Calculated properties

When scission of surface-bound CHCHCCHCH into surface-bound CHCHCCH and CH on Ir(100) is calculated with rev-vdW-DF2, the C–C distance at the transition state (breaking bond) is 2.12 Å, the magnitude of the TS imaginary frequency with the slab atoms held fixed is 323 cm^-1, the net charge on the adsorbate at the saddle point (Bader partitioning) is -0.76 e and the zero-point energy contribution to the forward activation barrier is -0.09 eV. We ran rev-vdW-DF2 on decomposition of adsorbed CCCHCHCC to adsorbed CCHCHCC and adsorbed atomic carbon on the Rh(100) surface and found that its C–C distance at the transition state (breaking bond) is 1.92 Å, its magnitude of the TS imaginary frequency with the slab atoms held fixed is 358 cm^-1, its net charge on the adsorbate at the saddle point (Bader partitioning) is -1.02 e and its zero-point energy contribution to the forward activation barrier is -0.08 eV.